formula & space group & method & result \\
\hline
GaAsSeS3 & P1 & r2SCAN+rVV10 & one-dimensional r.m.s. amplitude of vibration of gallium atoms at 298 K 0.108 Å; one-dimensional r.m.s. amplitude of vibration of arsenic atoms at 298 K 0.099 Å; one-dimensional r.m.s. amplitude of vibration of selenium atoms at 298 K 0.120 Å; one-dimensional r.m.s. amplitude of vibration of sulfur atoms at 298 K 0.120 Å \\
Mg2PtIn & P4/mmm & r2SCAN meta-GGA & EFG tensor eigenvalue Vzz for Pt 9.11 ×10²¹ V/m²; EFG asymmetry parameter η at the Pt site 0.00 \\